DFT results

| formula | space group | theory | mixing enthalpy with respect to Pmn21 GaAlN$_2$ and Pmn21 InAlN$_2$ [meV atom⁻¹] |
|---|---|---|---|
| InGaAl2N4 | Pm | PBE+D3(BJ) | 19.93 |